First-principles data

CaCu$_3$S$_3$ in R-3, neutral antisite Cu on the S sublattice (CuS), relative to the pure elements, supercell of 28 atoms by HSE06 hybrid DFT (remark: doubtful: it includes the strain energy of another functional's geometry) → ΔE$_f$ 2.35 eV
TaNi2S3 in P21/m, sheet, 2 layers by MS-PBEl → density of states within about 0.2 eV of the Fermi energy 0.648 states/eV per atom
Hf2WTiC4 in R3m, neutral Ti-on-W antisite, 32-atom cell by HSE03 → density of states within about 0.4 eV of the Fermi energy 0.184 states/eV per atom
MgHg$_2$SeTe$_2$ in Cm by MS0 → theoretical E$_g$ (direct) 0.237 eV